Computed values

We ran HSE06 hybrid DFT on a neutral Ar_i center in cubic Sc3ZnO in Pm-3m (40-atom cell) and found that its density of states N(E) averaged over approximately EF ± 0.4 eV is 0.401 states/eV per atom. When Rb2PBr5 in I4mm is calculated with DFT (PBEsol), the εs is 8.8. When a neutral Vac_Ti center in trigonal Sr3ScTi2O9 in P-3m1 (30-atom cell, from the pure elements) is calculated with PET-OMAD-S (machine-learned potential), the defect formation enthalpy ΔHf is 16.83 eV. We ran r2SCAN meta-GGA on tetragonal MgY2CrB in P4/mmm and found that its density of states N(E) averaged over approximately EF ± 0.4 eV is 0.763 states/eV per atom, its degree of spin polarisation around EF is -39.95 %, its Voigt–Reuss–Hill shear modulus is 39.21 GPa, its aggregate Young's modulus Y (VRH) is 97.78 GPa, its second-order elastic constant C11 is 149.8 GPa and its second-order elastic constant C12 is 11.43 GPa. When orthorhombic Ga5PAs3Sb(010) in Imm2 (4.0 Å film) is calculated with HSE03, the calculated minimum direct energy gap is 1.543 eV. When tetragonal Sc3HfCu2(110) in P4mm (4.5 Å film) is calculated with r2SCAN meta-GGA (remark: doubtful), the surface energy is 1.33 J m⁻². When the (100) surface of La2Pd4P3 in I-4m2 (4.2 Å film) is calculated with HSE06 hybrid DFT (remark: doubtful: it includes the strain energy of another functional's geometry), the surface energy is 1.31 J m⁻². We ran HSE06 hybrid DFT on Ga2Al2P3As in P3m1 and found that its lattice parameter along the a axis is 3.896 Å, its cell parameter along the c axis is 12.82 Å, its ρ is 3.560 g/cm³, its average nearest-neighbor distance is 2.383 Å and its shortest interatomic distance is 2.377 Å. When a two-dimensional crystal of orthorhombic InSbTe3 in Pnma (3 layers) is calculated with HISS, the electron affinity is 4.36 eV. When the (110) surface of SrMg2CrN4 in Pmn21 (8.8 Å film) is calculated with HISS, the calculated minimum direct energy gap is 2.716 eV. When monoclinic Hg2Zn3SeS2Te2 in Cm is calculated with DFT (PBEsol), the formation energy referenced to the Cm phases of Hg2Zn3Se3Te2 and Hg2Zn3S3Te2 is 1.550 meV atom⁻¹. We ran DFT (PBEsol) on a Sn_Ta center in cubic TaFeRhZn in F-43m (1 in 8) and found that its density of states N(E) averaged over approximately EF ± 0.4 eV is 0.414 states/eV per atom.